Simulation summary

Ti3N4 in R-3m | DFT-PBEsol | elastic constant C44: 109.2 GPa | Poisson's ratio (Hill average): 0.363 | longitudinal speed of sound in a polycrystal: 8.207 km/s | transverse speed of sound in a polycrystal: 3.809 km/s | elastic Debye temperature: 599.2 K
SrRhP in P-6m2 | MACE-MPA-0 (machine-learned potential) | elastic constant C44: 31.88 GPa | Poisson's ratio (Hill average): 0.336 | longitudinal speed of sound in a polycrystal: 4.827 km/s | transverse speed of sound in a polycrystal: 2.400 km/s | elastic Debye temperature: 287.5 K